[r2SCAN meta-GGA] Ba₃AlF₉ (#62): wavenumber ν̃ of the most intense IR line = 592 1/cm, highest infrared intensity among the vibrational modes = 461 km/mol, total intensity of the IR-active modes = 3355 km/mol, wavenumber of the highest-lying longitudinal polar phonon = 658 1/cm
[r2SCAN meta-GGA] Bi₆HfO₈(PO₄)₂ (#5): wavenumber ν̃ of the most intense IR line = 1118 1/cm, highest infrared intensity among the vibrational modes = 2846 km/mol, total intensity of the IR-active modes = 25773 km/mol, wavenumber of the highest-lying longitudinal polar phonon = 1166 1/cm
[r2SCAN meta-GGA] SrZnTeO5 (C2/c): wavenumber ν̃ of the most intense IR line = 659 1/cm, highest infrared intensity among the vibrational modes = 847 km/mol, total intensity of the IR-active modes = 5089 km/mol, wavenumber of the highest-lying longitudinal polar phonon = 781 1/cm
[r2SCAN meta-GGA] SrV2O6 (Pnma): wavenumber ν̃ of the most intense IR line = 444 1/cm, highest infrared intensity among the vibrational modes = 2354 km/mol, total intensity of the IR-active modes = 8732 km/mol, wavenumber of the highest-lying longitudinal polar phonon = 1058 1/cm